Calculated properties

When thermal atomic layer deposition of rhodium on Rh(211) from RhCp(cod) followed by O3 and then H2 (doses: 10 Pa for 2 s then 100 Pa for 10 s then 100 Pa for 10 s, with 5 s purges, cod: 1,5-cyclooctadiene) is calculated with a mean-field microkinetic model on rev-vdW-DF2 (worse than guessing on published processes) (remark: this model missed its lab check; every site acts as a step edge in the model; the precursor already loosens a ligand as it lands; the model has no sink for the precursor's carbon, so any that stays limits growth; saturation is unsure, as dense layers rebuild the surface; self-limited growth), the net Rh gain per ALD cycle at a substrate temperature of 200 °C is 1.6 atoms/nm², the net Rh gain per ALD cycle at a substrate temperature of 300 °C is 1.6 atoms/nm² and the net Rh gain per ALD cycle at a substrate temperature of 400 °C is 1.4 atoms/nm².